Computed values

- Y2Sc2AlInN6 (space group P2/m), -1.5% biaxial strain in the (001) plane: r2SCAN mean electron mass 0.40 m_e
- NbTaLi2O6 (space group R3, No. 146), uniaxial strain ε = -2% along [0001]: GLLB-SC (remark: doubtful) mean electron mass 1.71 m_e
- Hg4GaVO8 (space group F222), +5.4% shear strain between [001] and [010]: PBE+D3(BJ) (remark: doubtful: the differences between the cells may be largely numerical noise or rounding) mean electron mass 0.43 m_e
- ceria (CeO2) (space group Fm-3m, No. 225), (111) plane strained biaxially by +2%: LDA (remark: doubtful) mean electron mass 3.42 m_e